{"compound": "ordered Si0.5Ge0.5O2", "space_group": "#1", "method": "AK13", "mean electronic dielectric constant ε∞": 2.481, "long-wavelength index of refraction (isotropic average)": 1.575}